DFT results

We ran r2SCAN meta-GGA on oxygen interstitial near the interface between monoclinic HfO$_{2}$(001) and amorphous SiO$_{2}$ (0.3 Å into the monoclinic HfO2 from interface 2, bonded to 2 O at charge +2, bonded to 2 Hf + 1 Si at charge -2) (remark: one site in one model; one charge is only metastable; the defect moves or rebonds away from this site; its depth differs with its charge; the same calculation in HSE06 missed its lab check) and found that its ε(+2/+1) − E$_{VBM}$ (monoclinic HfO$_{2}$) is -0.22 eV.